Calculated properties

1. hexagonal zinc sulfide(101̄1) slab (space group P6₂22): r2SCAN+rVV10 (remark: perhaps lowered by a distortion) surface energy 0.68 J/m²
2. double perovskite La₂ZnIrO₆(111) slab: DFT-r2SCAN surface energy 1.33 J/m²